[r²SCAN+rVV10] near-interface Si dangling bond with three C neighbours at nitrided SiO₂ on the (0001) and (000-1) faces of 4H-SiC, 0.7 Å into the 4H-SiC from interface 1, the Si face, (0001), of 4H-SiC against nitrided SiO2, total charge 0, reaction: Si-H + H′2 → Si-H′ + HH′ (remark: one path at one site in one model; the same calculation in HSE06 missed its lab check): energy of the initial state with respect to a lone neutral passivated site and a free H₂ molecule = 0.18 eV, TS energy vs. isolated neutral passivated site + H₂(g) = 2.61 eV, E_final − [E(isolated neutral passivated site) + E(H₂, gas)] = 0.18 eV